Simulation summary

compound	functional	result
AlF$_2$ on the mixed aluminum/rhodium-terminated RhAl (110) surface	rev-vdW-DF2	shortest bond from adsorbate Al to surface Rh 2.52 Å; shortest bond from adsorbate Al to surface Al 2.72 Å; shortest bond from adsorbate F to surface Al 1.94 Å; longest Al-F bond length within the adsorbate 1.81 Å
Al(CH$_3$)$_3$* on Rh(111)	rev-vdW-DF2	shortest bond from adsorbate Al to surface Rh 2.45 Å; shortest bond from adsorbate C to surface Rh 2.16 Å; longest Al-C bond length within the adsorbate 2.36 Å